We ran PBEsol on HSE06 geometries on the V_Ga–V_N pair in alpha-GaN (charge +2, spin 1, about Cs symmetry, nucleus: Ga with 4 N at 1.93 to 1.94 Å, 1.93 Å from the atom with the most spin, mean of 2 alike) (remark: the isotropic part lacks core polarization) and found that its A_iso(⁶⁹Ga) is -39.9 MHz and its axial hyperfine coupling constant b of ⁶⁹Ga (with A∥ = a + 2b) is 2.07 MHz.